DFT results

The reaction O-H* + HfCl4 → O-HfCl3* + HCl at a full inhibitor layer of methanethiol (bound by MeSH + OH* → CH3S* + H2O; 3.3 per nm²) on a-HfO2 slab with 6.7 surface OH per nm² (1.19 nm² cell) was studied in ωB97M-V//r2SCAN+rVV10 (remark: not checked against measurements; one patch of a glass that a learned potential made), where its transition-state energy (relative to the separated reactants) equals -1.25 eV, its activation barrier (from the adsorbed state) equals 0.51 eV, its shift of the transition-state energy by the inhibitor (inhibited less uninhibited surface, each at its best site) equals 0.36 eV, its reaction energy (from the separated reactants to the adsorbed products) equals -1.63 eV and its reaction energy (from the separated reactants to the separated products) equals -1.26 eV.
Within r2SCAN+rVV10, the reaction TiI4 → TiI3* + I* at a full inhibitor layer of aniline (bound by aniline → C6H6N* + ½ H2; 4.5 per nm²), less one molecule per cell, on clean TiN(100) (1.78 nm² cell) (remark: not checked against measurements; the top may be a constrained point on the way into the layer) is found to have a transition-state energy (relative to the separated reactants) of -0.10 eV and a shift of the transition-state energy by the inhibitor (inhibited less uninhibited surface, each at its best site) of 3.64 eV.
The reaction Ru(tmm)(CO)3 → Ru(tmm)(CO)3* (between the inhibitors; Ru(tmm)(CO)3 = tricarbonyl(trimethylenemethane)ruthenium) at a full inhibitor layer of acetone (bound by acetone → C3H5O* + ½ H2; 4.4 per nm²), less one molecule per cell, on bare (0001) face of ruthenium (1.57 nm² cell) was studied in optB88-vdW//r2SCAN+rVV10 (remark: not checked against measurements; a lower path may exist; the inhibitors move aside, over an unknown barrier; the top may be a constrained point on the way into the layer), where its transition-state energy (relative to the separated reactants) equals -0.14 eV and its activation barrier (from the adsorbed state) equals 0.82 eV.
Within optB88-vdW//r2SCAN+rVV10, the reaction [C2H3O2]* + HfCp(OMe)3 → OMe* + [C2H3O2]Hf(C5H5)(OMe)2* (HfCp(OMe)3 = (cyclopentadienyl)trimethoxohafnium) at a full inhibitor layer of acetic acid (bound by AcOH → C2H3O2* + ½ H2; 6.7 per nm²) on bare (111) face of copper (1.48 nm² cell) (remark: not checked against measurements; a higher saddle may lie on the way; a surface atom is drawn up, over an unknown barrier; from a constrained structure, not a true saddle) is found to have a transition-state energy (relative to the separated reactants) of 1.29 eV and an activation barrier (from the adsorbed state) of 1.91 eV.
The reaction Hf(OiPr)4 → Hf(OiPr)3* + OiPr* (Hf(OiPr)4 = tetraisopropoxohafnium) at a full inhibitor layer of butanethiol (bound by BuSH → C4H9S* + ½ H2; 6.1 per nm²) on bare W(110) (1.48 nm² cell) was studied in rev-vdW-DF2//r2SCAN+rVV10 (remark: not checked against measurements; a structure isn't fully relaxed; from a constrained structure, not a true saddle), where its transition-state energy (relative to the separated reactants) equals 8.83 eV, its activation barrier (from the adsorbed state) equals 9.47 eV and its shift of the transition-state energy by the inhibitor (inhibited less uninhibited surface, each at its best site) equals 11.73 eV.
Within rev-vdW-DF2//r2SCAN+rVV10, the reaction O-H* + Ru(tmm)(CO)3 → O-Ru(CO)3(tmm·H)* (Ru(tmm)(CO)3 = tricarbonyl(trimethylenemethane)ruthenium) at a full inhibitor layer of (dimethylamino)trimethylsilane (bound by SiMe3(NMe2) → SiC3H9* + C2H6N*; 0.7 per nm²) on dried amorphous SiO2, with strained, exposed Si and 1.4 free OH per nm² (1.45 nm² cell) (remark: not checked against measurements; one patch of a glass that a learned potential made; the slab has a lower form) is found to have a transition-state energy (relative to the separated reactants) of 0.50 eV, an activation barrier (from the adsorbed state) of 1.09 eV, a shift of the transition-state energy by the inhibitor (inhibited less uninhibited surface, each at its best site) of 0.23 eV and a reaction energy (from the separated reactants to the adsorbed products) of -0.66 eV.